Computed values

r²SCAN with HSE06 band edges gives tungsten incorporated on the indium sublattice in bixbyite In₂O₃ (Ia3̄, #206) (24d Wyckoff site, 6 O neighbors at an average of 2.19 Å, most favourable growth conditions, Δμ_W = -0.2 eV and Δμ_In = -0.02 eV relative to the elemental phases) (remark: a lower state may be missing; not checked against measurements) a formation energy at the VBM for charge state +3 of -7.71 eV and a formation energy with the Fermi level at midgap of -3.80 eV.
r²SCAN with HSE06 band edges + a hydrogenic model with r²SCAN's band mass gives a boron substitutional in diamond-cubic Ge (best-case growth conditions for incorporation, μ_B = -0.02 eV and μ_Ge = 0 eV with the elemental standard states as zero) (remark: an unsure finite-size correction; not checked against measurements) a formation energy at the VBM for charge state 0 of 1.08 eV.
r²SCAN with HSE06 band edges gives interstitial Cl in cubic BAs (F-43m) (in the growth that favours it most, with chemical potentials relative to the elements of -1.41 eV for Cl) (remark: a lower state may be missing; not checked against measurements) a formation energy at the VBM for charge state +1 of 6.95 eV and a formation energy with the Fermi level at midgap of 7.86 eV.
r²SCAN with HSE06 band edges predicts that a chromium interstitial in cubic diamond (C) (under the most favourable growth conditions for the dopant, Δμ_Cr = -0.08 eV relative to the elemental phase) (remark: a lower state may be missing; an unsure finite-size correction; not checked against measurements) has a formation energy at the VBM for charge state +2 of 13.56 eV.
r²SCAN with HSE06 band edges gives cerium incorporated on the silicon sublattice in alpha-quartz SiO₂ (best-case growth conditions for incorporation, μ_Ce = -6.16 eV and μ_Si = -4.05 eV with the elemental standard states as zero) (remark: not converged with the cell's size; not checked against measurements) a formation energy at the VBM for charge state +1 of 1.76 eV, a formation energy at the VBM for charge state 0 of 2.67 eV, a formation energy at the VBM for charge state -1 of 7.82 eV, a formation energy at the VBM for charge state -2 of 16.26 eV and a formation energy with the Fermi level at midgap of 2.67 eV.
r²SCAN with HSE06 band edges gives a ruthenium interstitial in monoclinic ZrO₂ (P2₁/c, #14) (under the most favourable growth conditions for the dopant, Δμ_Ru = 0 eV relative to the elemental phase) (remark: a lower state may be missing; the defect may not keep this charge in a larger cell; an unsure finite-size correction; not checked against measurements) a formation energy at the VBM for charge state +6 of -5.00 eV.
r²SCAN with HSE06 band edges predicts that magnesium incorporated on the aluminum sublattice in Al7 B1 N8 (Cm, #8) (ordered alloy, 4b site with 4 N nearest neighbors at an average distance of 1.90 Å, under the growth conditions most favorable for the defect, Δμ_Mg = -0.85 eV and Δμ_Al = -2.23 eV relative to the elemental phases) (remark: the host itself is unstable; the chemical potentials are unsure; not checked against measurements) has a formation energy at the VBM for charge state +2 of -0.36 eV and a formation energy at the VBM for charge state +1 of 0.76 eV.
r²SCAN with HSE06 band edges gives an iron interstitial in sphalerite ZnSe (under the most favourable growth conditions for the dopant, Δμ_Fe = 0 eV relative to the elemental phase) (remark: a lower state may be missing; not checked against measurements) a formation energy at the VBM for charge state +2 of 0.09 eV, a formation energy at the VBM for charge state +1 of 1.04 eV, a formation energy at the VBM for charge state 0 of 3.42 eV, a formation energy at the VBM for charge state -1 of 6.50 eV and a formation energy with the Fermi level at midgap of 2.25 eV.
r²SCAN with HSE06 band edges gives Ga on Si's site in Si2ON2 (Cmc21) (in the growth that favours it most, with chemical potentials relative to the elements of -0.27 eV for Ga and -1.69 eV for Si) (remark: an unsure finite-size correction; not checked against measurements) a formation energy at the VBM for charge state -3 of 16.68 eV.
r²SCAN+rVV10 with HSE06 band edges predicts that a titanium interstitial in hexagonal CdSe (under the most favourable growth conditions for the dopant, Δμ_Ti = -1.28 eV relative to the elemental phase) (remark: a lower state may be missing; not checked against measurements) has a formation energy at the VBM for charge state +2 of -0.49 eV and a formation energy with the Fermi level at midgap of 1.10 eV.
r²SCAN+rVV10 with HSE06 band edges + a hydrogenic model with r²SCAN's band mass gives boron incorporated on the antimony sublattice in zinc-blende InSb (F4̄3m, #216) (best-case growth conditions for incorporation, μ_B = 0 eV and μ_Sb = -0.41 eV with the elemental standard states as zero) (remark: an unsure finite-size correction; not checked against measurements) a formation energy at the VBM for charge state 0 of 2.84 eV and a formation energy at the VBM for charge state -1 of 2.85 eV.
r²SCAN with HSE06 band edges predicts that cobalt incorporated on the magnesium sublattice in MgAl₂O₄ spinel (Fd3̄m, #227) (best-case growth conditions for incorporation, μ_Co = 0 eV and μ_Mg = -3.64 eV with the elemental standard states as zero) (remark: a lower state may be missing; an unsure finite-size correction; not checked against measurements) has a formation energy at the VBM for charge state +3 of -2.65 eV.
r²SCAN with HSE06 band edges gives magnesium incorporated on the scandium sublattice in bixbyite Sc₂O₃ (24d Wyckoff site, 6 O neighbors at an average of 2.12 Å, most favourable growth conditions, Δμ_Mg = -4.85 eV and Δμ_Sc = -8.01 eV relative to the elemental phases) (remark: not checked against measurements) a formation energy at the VBM for charge state +2 of 1.46 eV, a formation energy at the VBM for charge state +1 of 1.14 eV, a formation energy at the VBM for charge state -1 of 2.90 eV and a formation energy with the Fermi level at midgap of 0.06 eV.
r²SCAN with HSE06 band edges gives interstitial Ar in rutile TiO2 (P42/mnm) (in the growth that favours it most, with chemical potentials relative to the elements of 0 eV for Ar) (remark: a lower state may be missing; not checked against measurements) a formation energy at the VBM for charge state +1 of 5.93 eV and a formation energy at the VBM for charge state 0 of 6.86 eV.
r²SCAN with HSE06 band edges gives a platinum interstitial in wurtzite ZnO (P6₃mc, #186) (under the most favourable growth conditions for the dopant, Δμ_Pt = 0 eV relative to the elemental phase) (remark: a lower state may be missing; not checked against measurements) a formation energy at the VBM for charge state +2 of 2.07 eV and a formation energy with the Fermi level at midgap of 4.62 eV.
r²SCAN with HSE06 band edges + a polaron self-interaction correction gives indium incorporated on the lithium sublattice in ferroelectric LiTaO₃ (R3c, #161) (best-case growth conditions for incorporation, μ_In = 0 eV and μ_Li = -2.22 eV with the elemental standard states as zero) (remark: not checked against measurements) a formation energy at the VBM for charge state +1 of -1.70 eV.